* CaScGa2 (P4/mmm): DFT-r2SCAN elastic stiffness C11 68.0 GPa, elastic stiffness C12 50.7 GPa, elastic stiffness C13 49.8 GPa, elastic stiffness C33 83.0 GPa, elastic stiffness C44 52.5 GPa, elastic stiffness C66 61.0 GPa
* monoclinic Ba2ThMg2Bi4 intermetallic (C2/m): r2SCAN+rVV10 average atomic basin volume of barium from Bader analysis 30.8 Å³, average atomic basin volume of thorium from Bader analysis 26.4 Å³, average atomic basin volume of magnesium from Bader analysis 8.1 Å³, average atomic basin volume of bismuth from Bader analysis 52.8 Å³
* monoclinic platinum bismuth telluride Pt3Bi2Te2 (C2/m): DFT-r2SCAN spectral width of the indefinite-permittivity range 0.00 eV, mean interband ε″ (800–2500 nm) 44
* monoclinic CrNi3Pt intermetallic (C2/m): DFT-r2SCAN average atomic basin volume of chromium from Bader analysis 9.9 Å³, average atomic basin volume of nickel from Bader analysis 11.0 Å³, average atomic basin volume of platinum from Bader analysis 17.6 Å³